Simulation summary

According to SCAN+rVV10, the (100) AlBP2 surface (space group No. 31) (t_film = 5.2 Å) has a theoretical band gap E_g of 0.84 eV.
According to rev-vdW-DF2, Mg2RhSi (space group No. 194) has a theoretical band gap E_g of 0.00 eV.
According to r2SCAN, La4Al3FeC4N4 (space group No. 121) has a theoretical band gap E_g of 0.00 eV.
At the r2SCAN level, the (100) V5Mo surface (space group No. 65) (t_film = 4.2 Å) shows a theoretical band gap E_g of 0.00 eV.
According to GW (G₀W₀@r²SCAN), BaTiV2O8 (space group P-3m1) has a theoretical band gap E_g of 4.28 eV.
At the HSE06 level, CrNiMo2B2 (space group No. 30) shows a theoretical band gap E_g of 0.00 eV.
According to r2SCAN, Sc4AgIn2Ga (space group No. 166) has a theoretical band gap E_g of 0.00 eV.
According to HSE06, GdTlTe2 (space group No. 166) has a theoretical band gap E_g of 0.55 eV.
At the HSE06 level, the (100) RuPS surface (space group No. 14) (t_film = 16.0 Å) shows a theoretical band gap E_g of 0.99 eV.
At the M11-L level, Zn3CuS4 (space group P-43m) shows a theoretical band gap E_g of 0.00 eV.
At the r2SCAN level, GaB2As3 (space group No. 8) shows a theoretical band gap E_g of 0.77 eV.
At the r2SCAN level, the (10-11) surface of V2Mo3 (space group R-3m) (10.8 Å film) shows a theoretical band gap E_g of 0.00 eV.
At the HSE06 level, the (100) MgLaCuGa2 surface (space group No. 119) (t_film = 4.3 Å) shows a theoretical band gap E_g of 0.00 eV.
According to HSE06, the (100) SrRuIrGa2 surface (space group No. 119) (t_film = 6.4 Å) has a theoretical band gap E_g of 0.00 eV.
At the PBEsol level, the (100) ReGa3 surface (space group No. 136) (t_film = 6.5 Å) shows a theoretical band gap E_g of 0.00 eV.
At the HSE06 level, the (11-20) LaYCu2Si2 surface (space group No. 164) (t_film = 6.2 Å) shows a theoretical band gap E_g of 0.00 eV.